First-principles data

When the (001) surface of YRuO4 (space group P21/c) (ending in RuO over O, from the bulk band edges) is calculated with DFT (r2SCAN), the electron affinity χ is 5.15 eV.

When the (110) surface of Sn2OF2 (space group C2/m) (ending in F over Sn, from the bulk band edges) is calculated with hybrid DFT (HSE06), the electron affinity χ is 2.52 eV.

We ran hybrid DFT (HSE06) on a Zn3La3Ge2SbO14(01-11) slab (space group P321, No. 150) (O termination above Zn, from the bulk band edges) and found that its electron affinity χ is 3.13 eV.

We ran hybrid DFT (HSE06) on a Ruddlesden–Popper TiPrNaO4(101) slab (O (out of TiO) termination above Ti (out of TiO) and 2 O, from the bulk band edges) (remark: 4f levels left out) and found that its electron affinity χ is 1.89 eV.